Ba2CuZn (space group Amm2)
functional: v2-sregTM
DOS within ~0.2 eV of EF: 0.856 states/eV per atom
Fermi velocity averaged over the Fermi surface: 3.246 10⁵ m/s

U2Ir2Sn (space group P4/mbm)
functional: DFT-r2SCAN
remark: doubtful: it includes the strain energy of another functional's geometry
formation energy per atom: -0.65 eV atom⁻¹